Simulation summary

compound & space group & system & theory & remark & result \\
\hline
In-Ga-Zn oxide (amorphous, 10:1:1 metal atomic ratio) & - & O atom (bonded to 4 In; 3.46 Å from the defect) at interstitial H (charge -1; as H on metal; nearest metals Zn at 1.8 Å, In at 1.9 Å, In at 2.9 Å, In at 3.3 Å and In at 3.4 Å) & HSE06 on r2SCAN geometries & such values missed their lab check; a learned potential made the glass; the structure isn't a minimum in HSE06; usually not the lowest form at this charge & ¹⁷O quadrupole coupling constant (C_Q) -1.46 MHz \\
hydrogen interstitial defect in amorphous In-Ga-Mg oxide of metal composition In:Ga:Mg = 1:1:1 & - & charge -1, hydroxyl O bonded to Ga at 1.85 Å and Mg at 2.21 and 2.57 Å, next O at 1.74 Å from H & r2SCAN & a learned potential made the glass; this method's wavenumbers just missed their lab check & O-H stretching mode frequency (harmonic) 3377 cm^-1; O–H bond distance 0.981 Å; Bader charge of the hydrogen atom 0.62 e \\
α-cristobalite SiO2(101) with 4.9 OCH3 per nm² & - & Cl atom (in CH3AlCl; bonded to Al) of reacted AlMe2Cl (split into CH3AlCl (on O) and C2H6 (with CH3 from the slab, with no bond to the surface)), coverage 0.61 per nm² & r2SCAN ΔSCF on r2SCAN+rVV10 geometries & not checked against measurements; other products may be lower & ΔBE Cl 2p3/2 vs. gaseous AlMe2Cl reference (Cl bonded to Al) -2.04 eV; initial-state part of the Cl 2p3/2 shift (relative to Cl bonded to Al in gaseous AlMe2Cl) -1.25 eV; final-state (screening) part of the Cl 2p3/2 shift (relative to Cl bonded to Al in gaseous AlMe2Cl) -0.79 eV \\
a shorted capacitor of wurtzite Al0.67Sc0.33N (0001) between W(110) electrodes & - & 8 cation planes thick, ordered alloy with zigzag chains of the rarer cation, bcc W strained to fit the film, abrupt single-domain model, with 1/3 N removed for each outermost cation at its top interface, polarized toward the top interface & PBEsol with a finer k-mesh on r2SCAN+rVV10 geometries & not checked against measurements; includes any change in the interface's reconstruction & energy change from the stoichiometric interface (relative to N2 at 0 K, uncorrected) 2.71 eV per N removed \\
C & Fd-3m & Ge on C's site at the Frank partial of interstitial type, Burgers vector 1/3⟨111⟩, line along ⟨110⟩, fault plane (111), core structure: 5/7 ring, with every atom fourfold, one defect per 10.1 Å of line & HSE06 on r2SCAN geometries & the same calculation in r2SCAN missed its lab check in Si & segregation energy to the dislocation with EF at VBM + 0.15 eV, sign chosen so that positive means attraction 4.02 eV; segregation energy to the dislocation with EF at VBM + 4.24 eV, sign chosen so that positive means attraction 4.54 eV \\
tetragonal ordered AlSb0.5As0.5 & No. 115 & interstitial N atom, ordered alloy & r2SCAN+rVV10 & the spin is unsure; a lower state may be missing & number of singly occupied orbitals in the +1 charge state 0.0; number of singly occupied orbitals in the 0 charge state 1; number of singly occupied orbitals in the -2 charge state 1; number of singly occupied orbitals in the -3 charge state 0.0; m_loc(N), q = 0, PAW-sphere projection 0.02 μB; m_loc(N), q = -2, PAW-sphere projection 0.01 μB \\
aqueous-phase Si–O bond scission in the SiO2 model cluster Si(OSiH3)2F-OSiH3 by H2O with the assistance of F⁻ & - & 3 additional explicit water molecules, 1 M etchant, associative mechanism & ωB97M-V/C-PCM//B3LYP-D4 & this method missed its lab check; the change with temperature is unreliable & log10 of the reaction rate per bond in 1/s from the Eyring equation at 80 °C with 1 M etchant 3.5 \\
α-quartz GeO2 & No. 152 & S on the O site, μ_tot(q = +2) = 0 μB, μ_tot(q = +1) = 1 μB, q = +1 in a metastable atomic configuration & DD-r2SCAN & it has rearranged away from the named sites; the same atoms are lower as another defect & configuration-coordinate difference ΔQ between the q = +2 and q = +1 equilibrium geometries 8.46 amu^½ Å; maximum displacement of any atom between the q = +2 and q = +1 geometries 0.48 Å \\
cubic Ir & No. 225 & Sn randomly substituted for Ir, c = 12.0/100 per lattice site, no phonons, direction-averaged & r2SCAN + Kubo-Greenwood on PBEsol geometries & - & residual resistivity ρ0 59.3 μΩ·cm; residual resistivity per unit defect concentration 4.9 μΩ cm per % of sites \\
rock salt GaN with P on 2.08% of the anion sites & - & fully relaxed Ga48PN47 supercell & HSE06 on r2SCAN+rVV10 geometries & this method missed its lab check & theoretical energy gap (counting any defect levels) 1.39 eV \\
gaseous GeCl2(NH2)2 & - & name: diaminodichlorogermane & binary-encounter-Bethe (BEB) theory on Hartree-Fock orbitals with an ωB97M-V threshold & this method missed its lab check & maximum of the total ionization cross section σ_ion(E) for electron collisions 13.9 Å² \\
o-HfO2 & No. 29 & La–La complex (La_Hf–La_Hf), charge -1, spin 1/2, about C1 symmetry, nucleus: La with 8 O at 2.22 to 3.01 Å, part of the defect, 6.37 Å from the atom with the most spin & PBEsol on HSE06 geometries & this charge is never the stable one; the defect's images may have set the spin's place; the electron may be partly the host's own; the isotropic part lacks core polarization & isotropic part of the ¹³⁹La hyperfine tensor -0.92 MHz; anisotropic ¹³⁹La hyperfine coupling constant b (A∥ = a + 2b) 0.53 MHz \\